{"formula": "CrWN", "sg": "No. 129", "xc": "LDA", "energy of formation [eV/atom]": -0.43}
{"formula": "AuLaOS", "sg": "No. 67", "xc": "vdW-DF2", "energy of formation [eV/atom]": -2.27}
{"formula": "LiCO3", "sg": "No. 167", "xc": "PBEsol", "energy of formation [eV/atom]": -1.42}
{"formula": "NbRb2SeI2Br3", "sg": "No. 42", "xc": "r²SCAN+D3(BJ)-ATM", "remark": "doubtful: it includes the strain energy of another functional's geometry", "energy of formation [eV/atom]": -1.48}
{"formula": "ordered Ga0.8Al0.2Sb", "sg": "No. 82", "xc": "LDA", "remark": "doubtful: it includes the strain energy of another functional's geometry", "energy of formation [eV/atom]": -0.13}
{"formula": "AuRb4Br3", "sg": "No. 65", "xc": "PET-OMat-S (machine-learned potential)", "energy of formation [eV/atom]": -1.47}
{"formula": "SnSc2MgN4", "sg": "No. 121", "xc": "PBEsol", "energy of formation [eV/atom]": -1.04}
{"formula": "BaSe2Te", "sg": "No. 9", "xc": "PET-MAD-S 1.6+D3(BJ) (machine-learned potential)", "remark": "doubtful: it relaxed to a cell whose proportions differ from the given one's by over 8%", "energy of formation [eV/atom]": -1.13}
{"formula": "TiClBr3", "sg": "No. 9", "xc": "HSE06+D3(BJ)", "energy of formation [eV/atom]": -1.55}
{"formula": "SnAlPd", "sg": "No. 216", "xc": "LDA", "energy of formation [eV/atom]": -0.50}
{"formula": "Ni3W4", "sg": "No. 191", "xc": "PBEsol", "energy of formation [eV/atom]": 0.04}
{"formula": "Pd2ScMg2", "sg": "No. 12", "xc": "BEEF-vdW", "energy of formation [eV/atom]": -0.60}
{"formula": "AlZnAgSc", "sg": "No. 216", "xc": "TM", "energy of formation [eV/atom]": -0.30}
{"formula": "ordered GaAs0.5Sb0.5", "sg": "No. 129", "xc": "r2SCAN", "energy of formation [eV/atom]": 0.05}
{"formula": "Ti3P", "sg": "Pm-3n", "xc": "HSE06", "energy of formation [eV/atom]": -0.58}
{"formula": "La3NOSe2", "sg": "C2/m", "xc": "LDA", "remark": "doubtful: it includes the strain energy of another functional's geometry", "energy of formation [eV/atom]": -2.39}